Calculated properties

[PBEsol] zinc blende AlAs in F-43m, #216, C(i) migration, path: the lowest for long-range travel, charge -2 (remark: not checked against measurements): migration barrier = 1.02 eV
[HSE06-D3(BJ)//r2SCAN+rVV10 with a CCSD(T) cluster correction] SiO2(101) (α-cristobalite, 4.9 single silanols/nm²), reaction O-Si(SiCl3)Cl2* + iPrOH → O-Si(SiCl3)Cl(OiPr)* + HCl (co-reactant's ligand exchange; following O-H* + Si2Cl6 → O-Si(SiCl3)Cl2* + HCl; the grafted Si is bonded to one O of the surface; SiCl3 = trichlorosilyl), 1.63 nm² cell (remark: not checked against measurements): adsorption energy before reaction (negative if bound) = -0.86 eV, reaction energy (from the separated reactants to the separated products) = -0.38 eV, reaction energy (from the separated reactants to the adsorbed products, before desorption) = -0.84 eV, desorption energy of the gaseous product = 0.46 eV
[optB88-vdW on rev-vdW-DF2 geometries] pristine m-HfO2(001), ordered monolayer of the thiol C7H8S (R-SH → RS* + H*, R = benzyl, H* on a surface anion), 2.53 molecules per nm², 2 per cell (remark: this kind of calculation missed its lab check; such changes were mostly too negative; the surface may rebuild to a lower form; includes a rearrangement of the surface): change in work function on coating (the step in the vacuum level, with no band bending) = -0.60 eV
[ωB97M-V//r2SCAN+rVV10] solid SnF4 in I4/mmm, etch reaction SnF4(s) + 4 Htfac(g) → Sn(tfac)4(g) + 4 HF(g) (tfac = trifluoroacetylacetonate) (remark: only r2SCAN+rVV10 has a lab check's verdict): overall reaction energy per atom removed = 1.67 eV
[DLPNO-CCSD(T)/CBS//B3LYP-D4 plus ωB97M-V/SMD solvation] Si(OSiH3)(OH)2–OSiH3 + H3O⁺(aq) (Si–O acid hydrolysis, SiO2 cluster model), 1 further explicit water, etchant at 1 mol/L, associative path (remark: this method missed its lab check; in ωB97M-V/SMD it lies below a neighboring minimum, so is no barrier from that side; with so few waters the separated reactants lie too high, so the etchant seems too reactive): Gibbs energy of the first transition state relative to the separated reactants (Si-O forms and H transfer, 25 °C) = 80.0 kJ/mol
[r2SCAN] amorphous mixed oxide of indium, gallium and zinc in the atomic proportions 5:1:6, Ga atom (bonded to 4 O; 2.38 Å from the defect) at interstitial H (charge -1; as a hydroxyl; nearest metals Ga at 2.4 Å, In at 2.5 Å, Ga at 2.5 Å, Zn at 2.6 Å and Zn at 2.6 Å) (remark: not checked against measurements; a learned potential made the glass; it may ionize in a larger cell; metals trap two of the electrons, and in HSE06 such forms are almost never as stable as charge +1; includes a lasting rearrangement of the glass; without the cell's charged background, about 0.2 eV higher per unit of positive charge; with the core hole its sign may differ): initial-state Ga 1s binding-energy shift (relative to its element's mean in the defect-free film) = -0.29 eV, initial-state Ga 1s binding-energy shift (relative to the same atom without the defect) = -0.15 eV
[r2SCAN on HSE06 geometries] Si2N2O in Cmc21, Sc on Si's site, charge +1, spin 1, about C1 symmetry, nucleus: O with 2 Si at 1.61 to 1.64 Å, 2.64 Å from the atom with the most spin: quadrupole coupling eQVzz/h of ¹⁷O = -4.88 MHz, net spin on the atom (in its Voronoi cell) = 0.028 electrons
[PBEsol on HSE06 geometries] 4H-CSi in P6_3mc, #186, pair made of substitutional vanadium on the Si site and substitutional Mg on the Si site, 4H polytype, charge +1, spin 1, on the hexagonal site of Si and the quasi-cubic site of Si, about Cs symmetry, nucleus: C with 3 Si at 1.84 to 1.86 Å and 1 Mg at 2.13 Å, with the most spin, mean of 2 alike: isotropic ¹³C hyperfine coupling a = 10.7 MHz, axial ¹³C hyperfine coupling b (A∥ = a + 2b) = 15.0 MHz, net spin on the atom (in its Voronoi cell) = 0.328 electrons
[r2SCAN+rVV10] clean GaN(10-10) slab, gain peak (mostly the antisymmetric deformation of CH3 bonded to Si) in the infrared difference spectrum (after less before, reacting groups only, field normal to the surface, 20 cm-1 line width) of the step SiMe3(NMe2) → SiMe3* + NMe2*, 1.0 nm² cell (remark: not checked against measurements; the product may have lower forms): infrared intensity gained (per cell, as that of one line of the same height) = 6.1 km/mol
[ωB97X-D3(BJ)] product-complex minimum on the gas-phase potential energy surface for Si(OCH3)3(CH2CH2CH3) + SiCl(OSiH3)3 → SiCl(OCH3)2(CH2CH2CH3) + Si(OCH3)(OSiH3)3, singlet; second reactant: a molecular model of a chloride; surface modeled: silica: Si-O distance (bond that the reaction breaks) = 3.54 Å, Si-O Mayer bond order (bond that the reaction breaks) = 0.00, Si-Cl distance (bond that the reaction breaks) = 4.14 Å, Si-Cl Mayer bond order (bond that the reaction breaks) = 0.00, Si-Cl distance (bond that the reaction forms) = 2.08 Å, Si-Cl Mayer bond order (bond that the reaction forms) = 1.06
[HSE06 ΔSCF on r2SCAN+rVV10 geometries] bare Si0.5Ge0.5(100), with buckled dimers (p(2×2)), O atom (in C4H10AlO; bonded to C and Al, and to Si of the surface) of reacted AlMe2(OiPr) (split into C4H10AlO (on Ge and Si) and CH3 (on Si)), coverage 0.82 per nm² (remark: its lab check passed, but had no case like this; one random arrangement of the alloy; other products may be lower): core-level O 1s binding energy (from the vacuum level of the adsorbate-free surface, calibrated to one measured line) = 538.00 eV
[PBEsol] (2×1) Si(001) with H termination everywhere else, band of the wag of GeH2 bonded to two Ge (mixed with the bend of SiH bonded to Ge and two Si; one mode per cell) at the reacting site after the step Ge2H6(g) → Ge2H5* + H* (at the two atoms of one dimer (bare Si and bare Ge)), 2.4 nm² cell (remark: not checked against measurements; the product may have lower forms): infrared intensity (per cell, field normal to the surface) = 7.9 km/mol
[ωB97M-V//ωB97X-D3(BJ)] gas-phase dissociation VO(OEt)3 → V(OEt)3 + O (remark: not checked against measurements): bond dissociation energy at 0 K = 5.81 eV
[LAK ΔSCF on r2SCAN geometries] amorphous Ga2O3, Ga atom (neighbours O at 1.90, 1.92, 1.95 and 2.07 Å; H at 1.60 Å; nearest metal Ga at 2.95 Å; 1.6 Å from the defect) at interstitial H (charge -1; as H on metal; nearest metals Ga at 1.6 Å, Ga at 2.3 Å, Ga at 3.0 Å, Ga at 3.1 Å and Ga at 3.2 Å) (remark: not checked against measurements; a learned potential made the glass; usually not the lowest form at this charge; without the cell's charged background, about 0.2 eV higher per unit of positive charge): core-level Ga 2p binding-energy shift (relative to its element's mean in the defect-free film) = -0.52 eV
[r2SCAN+rVV10] non-polar orthorhombic (Pbcn) ZrO2 with Sc on 12.5% of the cation sites and W on 6.25% of the cation sites, stress-free, one quasi-random Zr26Sc4W2O64 cell (remark: not checked against measurements): shortest edge of the pseudocubic cell = 4.985 Å, middle edge of the pseudocubic cell = 5.176 Å, longest edge of the pseudocubic cell = 5.630 Å
[r2SCAN+rVV10//rev-vdW-DF2] CH3OH/Rh(100) adsorption system (remark: the same calculation in rev-vdW-DF2 missed its lab check): adsorption energy (negative if bound) = -0.83 eV, formation energy (against CH4(g), H2O(g) and H2(g)) = 0.45 eV
[r2SCAN ΔSCF on r2SCAN+rVV10 geometries] pristine anatase TiO2(101), Ga atom (bonded to 3 C, and to O of the surface) of intact adsorbed GaEt3, coverage 0.86 per nm² (remark: its lab check passed, but had no case like this; its calibration, in a metal, may not carry over): core-level Ga 2p3/2 binding energy (from the vacuum level of the adsorbate-free surface, calibrated to one measured line) = 1121.26 eV
[DD-PBE0 on HSE06 geometries] rutile GeO2 in P42/mnm, N on O's site next to Si on Ge's site, charge 0, spin 1/2, about C2v symmetry, nucleus: Ge with 6 O at 1.88 to 1.93 Å, 4.41 Å from the atom with the most spin (remark: the isotropic part lacks core polarization): isotropic ⁷³Ge hyperfine coupling a = 1.15 MHz, axial ⁷³Ge hyperfine coupling b (A∥ = a + 2b) = 0.03 MHz
[r2SCAN] amorphous In-Zn oxide (In:Zn = 1:1), In atom (with a share of the trapped electrons; neighbours O at 2.12, 2.19 and 2.29 Å; nearest metal Zn at 2.90 Å; 3.8 Å from the defect) at interstitial H (charge -1; as a hydroxyl; nearest metals Zn at 2.3 Å, Zn at 2.5 Å, In at 2.8 Å, Zn at 3.3 Å and In at 3.3 Å) (remark: a learned potential made the glass; it may ionize in a larger cell; metals trap two of the electrons, and in HSE06 such forms are almost never as stable as charge +1): gain of s electrons in the atom's sphere (relative to the same atom without the defect) = 0.23
[PBE0-D3(BJ)/SMD//B3LYP-D4 with no outer waters and a literature proton hydration energy] one-electron reduction of aqueous [Cu(C6H5N3)2(H2O)4]²⁺ to [Cu(C6H5N3)2(H2O)]⁺ and 3 H2O, ligand, in any protonation state: benzotriazole (remark: the same calculation in ωB97M-V/SMD missed its lab check; the method's mean absolute error on like measurements is 0.38 V): standard reduction potential vs SHE = 0.76 V
[DD-RSH-CAM] HfZrO4 in P21, Be on Zr's site, an ordered alloy: transition level above valence band (+3/+2) = 1.72 eV, transition level below conduction band (+3/+2) = 5.00 eV, transition level above valence band (+2/-2) = 1.99 eV, transition level below conduction band (+2/-2) = 4.73 eV
[PBEsol ΔSCF on r2SCAN+rVV10 geometries] clean W(110), C atom (in CO; bonded to O, and to 3 W of the surface) of the adsorbed product of the step Ni(CO)4 → Ni(CO)3* + CO*, coverage 0.88 per nm² (remark: not checked against measurements; the product may have lower forms): core-level C 1s binding-energy shift (relative to C bonded to O and Ni in gaseous Ni(CO)4, after adding the adsorbate-free surface's work function) = -4.08 eV
[PBEsol] amorphous InGaZnO4 surface carrying 6.9 × 10¹⁴ OH/cm², band of the rock of CH3 bonded to C (the 2nd highest in wavenumber of 3 such; 2 modes per cell) at the reacting site before the step O-SiH2(NHtBu)* + H2O → O-SiH2(OH)* + tBuNH2 (earlier: SiH2(NHtBu)2 binds at O-H and loses NHtBu as tBuNH2), 1.2 nm² cell (remark: not checked against measurements; one small patch, and a learned potential made the glass; rough, from few k-points): infrared intensity (per cell, summed over both in-plane directions) = 23 km/mol
[HSE06 on r2SCAN+rVV10 geometries] Ca/Sn co-doped zinc-blende GaN (25% Ca and 25% Sn, as fractions of cation sites), stress-free, one quasi-random Ga24Ca12Sn12N48 cell (remark: not checked against measurements): energy relative to the wurtzite phase = 59.3 meV per formula unit